Cs2ClBr (C2/m), +1.6% biaxial strain in the (001) plane by r2SCAN → calculated direct band gap 4.846 eV
NbHfSrPbO6 (F-43m, cubic) by MACE-MPA-0 (machine-learned potential) → mean atomic volume 14 Å^3/atom